{"compound": "trigonal BaCa2Sb2", "space_group": "P-3m1, #164", "method": "r2SCAN+rVV10 shifted to the HSE06 gap", "static refractive index n(0)": 2.65, "electronic part of the relative permittivity (εel)": 7.02, "refractive index at a wavelength of 589 nm": 3.30, "long-wavelength Δn": 0.032, "optical birefringence at 589 nm": 0.158, "absorption threshold for vertical transitions at α = 1 μm⁻¹ [eV]": 2.16}
{"compound": "monoclinic AlPS4 (aluminium thiophosphate)", "space_group": "C2/m, #12", "method": "r2SCAN+rVV10 shifted to the HSE06 gap", "static refractive index n(0)": 2.38, "electronic part of the relative permittivity (εel)": 5.66, "refractive index at a wavelength of 589 nm": 2.48, "long-wavelength Δn": 0.255, "optical birefringence at 589 nm": 0.301, "Vd": 18}
{"compound": "CaBiO3", "space_group": "P21/c", "method": "r2SCAN shifted to the HSE06 gap", "static refractive index n(0)": 2.40, "electronic part of the relative permittivity (εel)": 5.74, "refractive index at a wavelength of 589 nm": 3.03, "long-wavelength Δn": 0.105, "optical birefringence at 589 nm": 0.264, "absorption threshold for vertical transitions at α = 1 μm⁻¹ [eV]": 2.26}
{"compound": "Ba2SnTe2S2", "space_group": "P21/m", "method": "r2SCAN+rVV10 shifted to the HSE06 gap", "static refractive index n(0)": 2.53, "electronic part of the relative permittivity (εel)": 6.38, "refractive index at a wavelength of 589 nm": 2.85, "long-wavelength Δn": 0.331, "optical birefringence at 589 nm": 0.709, "absorption threshold for vertical transitions at α = 1 μm⁻¹ [eV]": 2.16}
{"compound": "triclinic Na4MnO4", "space_group": "P-1, #2", "method": "r2SCAN+U shifted to the HSE06 gap", "static refractive index n(0)": 1.76, "electronic part of the relative permittivity (εel)": 3.09, "refractive index at a wavelength of 589 nm": 1.84, "long-wavelength Δn": 0.132, "optical birefringence at 589 nm": 0.187, "absorption threshold for vertical transitions at α = 1 μm⁻¹ [eV]": 2.56}
{"compound": "orthorhombic BaAc2H8", "space_group": "Immm, #71", "method": "r2SCAN shifted to the HSE06 gap", "static refractive index n(0)": 2.24, "electronic part of the relative permittivity (εel)": 5.00, "refractive index at a wavelength of 589 nm": 2.36, "long-wavelength Δn": 0.030, "optical birefringence at 589 nm": 0.045, "absorption threshold for vertical transitions at α = 1 μm⁻¹ [eV]": 3.61}
{"compound": "Na2Tl2OsO6", "space_group": "C2/m", "method": "r2SCAN shifted to the HSE06 gap+SOC", "static refractive index n(0)": 4.40, "electronic part of the relative permittivity (εel)": 19.4, "refractive index at a wavelength of 589 nm": 2.02, "long-wavelength Δn": 3.784, "optical birefringence at 589 nm": 2.062, "absorption threshold for vertical transitions at α = 1 μm⁻¹ [eV]": 0.37}
{"compound": "monoclinic KCu3Se2", "space_group": "C2/m, #12", "method": "r2SCAN shifted to the HSE06 gap", "static refractive index n(0)": 2.79, "electronic part of the relative permittivity (εel)": 7.81, "refractive index at a wavelength of 589 nm": 3.19, "long-wavelength Δn": 0.125, "optical birefringence at 589 nm": 0.226, "absorption threshold for vertical transitions at α = 1 μm⁻¹ [eV]": 1.13}